Computed values

ordered Ga$_{0.75}$Al$_{1.25}$O$_3$ [No. 146]; r²SCAN; mean atomic volume 8.9 Å³ per atom
YCrSbO$_6$ [No. 5]; r2SCAN+U; density 5.41 g/cm3; energy relative to competing phases 42 meV per atom